Calculated properties

1. Li2CrO2F in No. 164, neutral O self-interstitial, 24-atom cell, chemical potentials of the pure elements: N12 (remark: not the ground state) formation energy 2.6 eV
2. AuGa5Te8 in No. 111, neutral Te vacancy (next to 3 Ga), 28-atom cell, chemical potentials of the pure elements: PET-OMat-S+D3(BJ) (machine-learned potential) formation energy 1.9 eV
3. ZrCoCu2 in No. 139, neutral Co-on-Cu antisite, 36-atom cell, chemical potentials of the pure elements: HSE06 hybrid DFT (remark: doubtful: it includes the strain energy of another functional's geometry) formation energy 0.7 eV
4. CaAg5 in F-43m, neutral Ca vacancy, 24-atom cell, Ca-rich: r2SCAN meta-GGA (remark: doubtful) formation energy 2.4 eV
5. V6IrAu in Pm-3, neutral Au-on-V antisite, 32-atom cell, from the pure elements: rev-vdW-DF2 (remark: doubtful: it includes the strain energy of another functional's geometry) formation energy 0.9 eV
6. BaPtAuAs2 in P4/nmm, neutral Pt-on-As antisite (5-fold site), 30-atom cell, from the pure elements: r2SCAN meta-GGA formation energy 1.3 eV
7. PtTiNb2S8 in No. 156, neutral Nb vacancy (site 1 of 2), 36-atom cell, chemical potentials of the pure elements: BEEF-vdW (remark: doubtful: it includes the strain energy of another functional's geometry) formation energy 4.9 eV
8. TaSn3S2Se6 in No. 156, neutral S vacancy (next to 3 Ta), 36-atom cell, chemical potentials of the pure elements: SCAN+rVV10 (remark: doubtful: it includes the strain energy of another functional's geometry) formation energy 2.6 eV